Simulation summary

3C-silicon carbide (F-43m), point defect Li_{Si}, charge state 0, 3 unpaired spins, defect concentration 1e20 cm⁻³; PBEsol (partly with r2SCAN force constants) + T-matrix and Boltzmann transport (remark: the same calculation in r2SCAN missed its lab check; leaves out scattering by the defect's spin or reorientation; may not be converged in the phonon mesh; the change in the bonds probably reaches beyond the atoms calculated; from a small supercell, whose images affect the defect strongly); κ_lat(200 K): 309 W/(m K); κ_lat(400 K): 165 W/(m K); κ_lat(600 K): 118 W/(m K)
cubic diamond (carbon), point defect Bi_{C}, defects of charge +1 at 1 × 10²⁰ cm⁻³, no scattering by free electrons or holes; r2SCAN + T-matrix and Boltzmann transport (remark: this method missed its lab check on dopants that give free carriers); κ_lat(200 K): 434 W/(m K); κ_lat(400 K): 404 W/(m K); κ_lat(600 K): 378 W/(m K)
wurtzite aluminum nitride (P6_3mc), point defect Ti_{Al}, defects of charge +1 at 1×10²⁰ cm⁻³, no scattering by free electrons or holes, mean over crystal directions; HSE06 (partly with r2SCAN force constants) + T-matrix and Boltzmann transport (remark: the same calculation in r2SCAN missed its lab check on dopants that give free carriers; the defect's scattering is probably a little low); κ_lat(200 K): 382 W/(m K); κ_lat(400 K): 165 W/(m K); κ_lat(600 K): 107 W/(m K)
ZnInGaO4 (R3m), F on O's site, ordered model, (1 Ga + 3 Zn)-coordinated O site, charge +1, no free-carrier scattering, 1e20 defects/cm³, averaged over directions; r2SCAN + T-matrix and Boltzmann transport (remark: this method missed its lab check on dopants that give free carriers; the defect's scattering is probably a little low; the real, disordered material conducts heat much less well); κ_lat(200 K): 35.3 W/(m K); κ_lat(400 K): 15.5 W/(m K); κ_lat(600 K): 10.1 W/(m K)